Computed values

We ran r2SCAN meta-GGA on Y2PtZn3 intermetallic (Pmm2) and found that its interband ε2 (3 eV) is 4.9 and its interband ε2 (5 eV) is 7.3.

When calcium platinum arsenide (Ca2Pt6As) (C2/m) is calculated with r2SCAN meta-GGA, the resistivity times mean free path along worst axis is 20.6 ×10⁻¹⁶ Ω m².

We ran r2SCAN meta-GGA on Mg2AgZn2 intermetallic (C2/c) and found that its interband ε2 (3 eV) is 7.7 and its interband ε2 (5 eV) is 1.7.

When silver telluride (Ag5Te6) (C2/m) is calculated with r²SCAN+rVV10, the reflectance (450 nm) is 49 %, the reflectance (550 nm) is 79 %, the reflectance (633 nm) is 84 % and the reflectance (650 nm) is 85 %.

We ran r²SCAN+U shifted to the HSE06 gap on sodium lithium molybdenum oxide (Na3LiMo2O6) (P-1) and found that its theoretical onset above band gap is 0.30 eV, its onset of direct absorption at 10 per μm is 3.90 eV, its direct absorption at 589 nm is 0.68 per μm and its efficiency of an ideal solar cell 0.5 μm thick by direct absorption is 11.3 %.

When KHSO5·H2O (C2/c) is calculated with r²SCAN+rVV10, the gap slope with pressure is -12.2 meV/GPa, the theoretical gap slope with log volume is 0.31 eV, the theoretical least direct gap slope with log volume is 0.13 eV and the hydrostatic bulk modulus is 25.2 GPa.

When silver manganese oxide (Ag3MnO4) (C2/m) is calculated with r²SCAN+U, the states at the Fermi level per eV per atom of its element (Ag 4d) is 0.26, the states at the Fermi level per eV per atom of its element (Mn 3d) is 0.093 and the states at the Fermi level per eV per atom of its element (O 2p) is 0.28.

When MoRhIr2 intermetallic (Amm2) is calculated with r2SCAN meta-GGA, the absorption of a small sphere in water (400 to 700 nm) is 5.7 μm²/μm³ and the absorption of a small sphere in water (700 to 1350 nm) is 3.0 μm²/μm³.